{"compound": "non-crystalline SiO₂ with 4.1 surface OH groups per square nanometer", "system": "reaction O-H* + Hf(MeCp)2Me(OMe) → O-Hf(MeCp)2Me* + MeOH (Hf(MeCp)2Me(OMe) = methoxo(methyl)bis(methylcyclopentadienyl)hafnium) at a full inhibitor layer of (dimethylamino)trimethylsilane (bound by SiMe3(NMe2) + H* → SiC3H9* + C2H7N; 2.8 per nm²), at a gas pressure of 10 Pa, in a 1.45 nm² simulation cell", "method": "transition-state theory on HSE06-D3(BJ)//r²SCAN+rVV10", "remark": "not checked against measurements; a higher saddle may lie on the way; a spectator ligand has slipped on or left its metal; one patch of a glass that a learned potential made; the slab has a lower form; with estimated vibrations", "log10 of the net rate per site in s⁻¹ at 150 °C, for this reaction in the absence of competing ones": -35.5, "log10 of the net rate per site in s⁻¹ at 250 °C, for this reaction in the absence of competing ones": -29.6, "log10 of the net rate per site in s⁻¹ at 350 °C, for this reaction in the absence of competing ones": -25.6}
{"compound": "bare tungsten(110)", "system": "reaction Ta(NtBu)(NMe2)3 → Ta(NtBu)(NMe2)2* + NMe2* (Ta(NtBu)(NMe2)3 = (tert-butylimido)tris(dimethylamido)tantalum) at a full inhibitor layer of butanethiol (bound by BuSH → C4H9* + S* + ½ H2; 2.7 per nm²), at a gas pressure of 10 Pa, in a 1.48 nm² simulation cell", "method": "transition-state theory on optB88-vdW//r²SCAN+rVV10", "remark": "not checked against measurements; the inhibitors move aside, over an unknown barrier; the product can fall back, so it assumes a further step that takes 1 s; with estimated vibrations", "log10 of the net rate per site in s⁻¹ at 150 °C, for this reaction in the absence of competing ones": -7.9, "log10 of the net rate per site in s⁻¹ at 250 °C, for this reaction in the absence of competing ones": -10.1, "log10 of the net rate per site in s⁻¹ at 350 °C, for this reaction in the absence of competing ones": -11.5}
{"compound": "non-crystalline Al₂O₃ with 7.2 surface OH groups per square nanometer", "system": "reaction O-H* + AlMe3 → O-AlMe2* + CH4 (AlMe3 = trimethylaluminium), at a gas pressure of 10 Pa, in a 1.11 nm² simulation cell", "method": "transition-state theory on ωB97M-V//r²SCAN+rVV10", "remark": "r2SCAN+rVV10 missed its lab check on sticking probabilities; a lower path may exist; includes a surface proton's move; one patch of a glass that a learned potential made; the slab has a lower form", "log10 of the net rate per site in s⁻¹ at 150 °C, for this reaction in the absence of competing ones": 4.5, "log10 of the net rate per site in s⁻¹ at 250 °C, for this reaction in the absence of competing ones": 4.4, "log10 of the net rate per site in s⁻¹ at 350 °C, for this reaction in the absence of competing ones": 4.4, "log10 of the net rate per site in s⁻¹ at 450 °C, for this reaction in the absence of competing ones": 4.4}
{"compound": "a-Si₃N₄ slab terminated by NH₂ (4.3 nm⁻²) and NH (4.3 nm⁻²)", "system": "reaction Ru(PhEt)(Et-chd) → Ru(PhEt)* + Et-chd (Ru(PhEt)(Et-chd) = (1-ethyl-1,4-cyclohexadiene)(ethylbenzene)ruthenium) at a full inhibitor layer of acetylacetone (enol) (bound by Hacac + NH2* → C5H7O2* + NH3; 3.4 per nm²), at a gas pressure of 10 Pa, in a 1.16 nm² simulation cell", "method": "transition-state theory on HSE06-D3(BJ)//r²SCAN+rVV10", "remark": "not checked against measurements; crowded by its periodic images; from a constrained structure, not a true saddle; its edge-sharing tetrahedra may be unusually reactive; one patch of a glass that a learned potential made; the final products' energy is unknown; the slab has a lower form; with estimated vibrations", "log10 of the net rate per site in s⁻¹ at 150 °C, for this reaction in the absence of competing ones": -57.2, "log10 of the net rate per site in s⁻¹ at 250 °C, for this reaction in the absence of competing ones": -46.1, "log10 of the net rate per site in s⁻¹ at 350 °C, for this reaction in the absence of competing ones": -38.6}